DFT results

[r2SCAN] C2TaZr2 [C2/c]: ratio of the two largest principal plasma energies (smaller/larger) = 0.83, flat-surface solar absorptance = 50 %, luminous transmittance in daylight (10 nm film) = 31 %, plasmonic figure of merit −ε′/ε″ at 633 nm = 0.00, optical reflectivity at a wavelength of 633 nm = 47 %, polarization-dependent reflectance difference (633 nm) = 5 points
[r2SCAN+rVV10] Hg4SSeTe2 [I-42m] (remark: only rough, in a semimetal): ratio of the two largest principal plasma energies (smaller/larger) = 1
[r2SCAN] HfTaTc2 [Fm-3m]: ratio of the two largest principal plasma energies (smaller/larger) = 1, flat-surface solar absorptance = 43 %, luminous transmittance in daylight (200 nm film) = 0.00 %, plasmonic figure of merit −ε′/ε″ at 555 nm = 0.00, optical reflectivity at a wavelength of 555 nm = 52 %, polarization-dependent reflectance difference (555 nm) = 0 points
[r2SCAN] HfNTa [P4/nmm]: ratio of the two largest principal plasma energies (smaller/larger) = 1, flat-surface solar absorptance = 42 %, luminous transmittance in daylight (200 nm film) = 0.00 %, plasmonic figure of merit −ε′/ε″ at 555 nm = 0.35, optical reflectivity at a wavelength of 555 nm = 53 %, polarization-dependent reflectance difference (555 nm) = 5 points
[r2SCAN] Fe3GeMn2 [I41/amd]: ratio of the two largest principal plasma energies (smaller/larger) = 1, flat-surface solar absorptance = 41 %, luminous transmittance in daylight (200 nm film) = 0.00 %, plasmonic figure of merit −ε′/ε″ at 555 nm = 0.19, optical reflectivity at a wavelength of 555 nm = 55 %, polarization-dependent reflectance difference (555 nm) = 0 points
[r2SCAN+rVV10] Hg4TeSe3 [Pmn21] (remark: only rough, in a semimetal): ratio of the two largest principal plasma energies (smaller/larger) = 0.92
[r2SCAN] Te6Zr5 [P-3m1]: ratio of the two largest principal plasma energies (smaller/larger) = 0.62, flat-surface solar absorptance = 54 %, luminous transmittance in daylight (200 nm film) = 0.00 %, plasmonic figure of merit −ε′/ε″ at 555 nm = 0.00, optical reflectivity at a wavelength of 555 nm = 42 %, polarization-dependent reflectance difference (555 nm) = 5 points
[r2SCAN+rVV10] NdNi2Si2 [I4/mmm]: ratio of the two largest principal plasma energies (smaller/larger) = 0.79, flat-surface solar absorptance = 44 %, luminous transmittance in daylight (10 nm film) = 46 %, plasmonic figure of merit −ε′/ε″ at 633 nm = 0.07, optical reflectivity at a wavelength of 633 nm = 45 %, polarization-dependent reflectance difference (633 nm) = 5 points
[r2SCAN] NaCl-type NPa: ratio of the two largest principal plasma energies (smaller/larger) = 1, flat-surface solar absorptance = 48 %, luminous transmittance in daylight (10 nm film) = 44 %, plasmonic figure of merit −ε′/ε″ at 532 nm = 0.267, optical reflectivity at a wavelength of 532 nm = 43 %, polarization-dependent reflectance difference (532 nm) = 0 points
[r2SCAN] PdAuO2 [C2/m] (remark: only rough, in a semimetal): ratio of the two largest principal plasma energies (smaller/larger) = 0.87
[r2SCAN] ThAuSi [P-6m2]: ratio of the two largest principal plasma energies (smaller/larger) = 0.89, flat-surface solar absorptance = 52 %, luminous transmittance in daylight (200 nm film) = 0.00 %, plasmonic figure of merit −ε′/ε″ at 555 nm = 0.00, optical reflectivity at a wavelength of 555 nm = 46 %, polarization-dependent reflectance difference (555 nm) = 7 points
[r2SCAN] Mn2Pt5Zn [Pbam]: ratio of the two largest principal plasma energies (smaller/larger) = 0.90, flat-surface solar absorptance = 38 %, luminous transmittance in daylight (10 nm film) = 15 %, plasmonic figure of merit −ε′/ε″ at 633 nm = 0.00, optical reflectivity at a wavelength of 633 nm = 59 %, polarization-dependent reflectance difference (633 nm) = 2 points
[r2SCAN] Ti2NbBi [P42/mmc]: ratio of the two largest principal plasma energies (smaller/larger) = 1, flat-surface solar absorptance = 42 %, luminous transmittance in daylight (10 nm film) = 21 %, plasmonic figure of merit −ε′/ε″ at 633 nm = 0.04, optical reflectivity at a wavelength of 633 nm = 58 %, polarization-dependent reflectance difference (633 nm) = 5 points
[r2SCAN] AsZr3 [P42/n]: ratio of the two largest principal plasma energies (smaller/larger) = 0.74, flat-surface solar absorptance = 43 %, luminous transmittance in daylight (10 nm film) = 24 %, plasmonic figure of merit −ε′/ε″ at 633 nm = 0.038, optical reflectivity at a wavelength of 633 nm = 56 %, polarization-dependent reflectance difference (633 nm) = 3 points
[r2SCAN+rVV10] Hf4N2Zn [Cmcm]: ratio of the two largest principal plasma energies (smaller/larger) = 0.65, flat-surface solar absorptance = 48 %, luminous transmittance in daylight (10 nm film) = 28 %, plasmonic figure of merit −ε′/ε″ at 633 nm = 0.00, optical reflectivity at a wavelength of 633 nm = 48 %, polarization-dependent reflectance difference (633 nm) = 4 points
[r2SCAN] Rh2SiZr [Cmcm]: ratio of the two largest principal plasma energies (smaller/larger) = 0.68, flat-surface solar absorptance = 44 %, luminous transmittance in daylight (10 nm film) = 19 %, plasmonic figure of merit −ε′/ε″ at 633 nm = 0.00, optical reflectivity at a wavelength of 633 nm = 55 %, polarization-dependent reflectance difference (633 nm) = 6 points
[r2SCAN] Te3Zr2 [R-3]: ratio of the two largest principal plasma energies (smaller/larger) = 1, flat-surface solar absorptance = 59 %, luminous transmittance in daylight (10 nm film) = 45 %, plasmonic figure of merit −ε′/ε″ at 633 nm = 0.00, optical reflectivity at a wavelength of 633 nm = 38 %, polarization-dependent reflectance difference (633 nm) = 11 points
[r2SCAN] MgNbPd6 [P4/mmm]: ratio of the two largest principal plasma energies (smaller/larger) = 1, flat-surface solar absorptance = 39 %, luminous transmittance in daylight (10 nm film) = 12 %, plasmonic figure of merit −ε′/ε″ at 633 nm = 0.00, optical reflectivity at a wavelength of 633 nm = 63 %, polarization-dependent reflectance difference (633 nm) = 2 points
[r2SCAN+rVV10] CNb3Si [Cmcm]: ratio of the two largest principal plasma energies (smaller/larger) = 0.68, flat-surface solar absorptance = 42 %, luminous transmittance in daylight (10 nm film) = 21 %, plasmonic figure of merit −ε′/ε″ at 633 nm = 0.00, optical reflectivity at a wavelength of 633 nm = 55 %, polarization-dependent reflectance difference (633 nm) = 4 points
[r2SCAN] Al3CTi5 [P63/mcm]: ratio of the two largest principal plasma energies (smaller/larger) = 0.55, flat-surface solar absorptance = 44 %, luminous transmittance in daylight (10 nm film) = 26 %, plasmonic figure of merit −ε′/ε″ at 633 nm = 0.04, optical reflectivity at a wavelength of 633 nm = 53 %, polarization-dependent reflectance difference (633 nm) = 8 points
[r2SCAN] Be2Hf [P6/mmm]: ratio of the two largest principal plasma energies (smaller/larger) = 0.81, flat-surface solar absorptance = 40 %, luminous transmittance in daylight (200 nm film) = 0.00 %, plasmonic figure of merit −ε′/ε″ at 555 nm = 0.56, optical reflectivity at a wavelength of 555 nm = 56 %, polarization-dependent reflectance difference (555 nm) = 8 points
[r2SCAN] Sc6Ni16Si7 [Fm-3m]: ratio of the two largest principal plasma energies (smaller/larger) = 1, flat-surface solar absorptance = 41 %, luminous transmittance in daylight (10 nm film) = 28 %, plasmonic figure of merit −ε′/ε″ at 633 nm = 0.13, optical reflectivity at a wavelength of 633 nm = 54 %, polarization-dependent reflectance difference (633 nm) = 0 points
[r2SCAN] Y3Cu4Si4 [Immm]: ratio of the two largest principal plasma energies (smaller/larger) = 0.76, flat-surface solar absorptance = 51 %, plasmonic figure of merit −ε′/ε″ at 1064 nm = 0.00, optical reflectivity at a wavelength of 1064 nm = 45 %, polarization-dependent reflectance difference (1064 nm) = 4 points
[r2SCAN+rVV10] Cu3SiTe4 [I-42m]: ratio of the two largest principal plasma energies (smaller/larger) = 1, flat-surface solar absorptance = 66 %, plasmonic figure of merit −ε′/ε″ at 250 nm = 0.00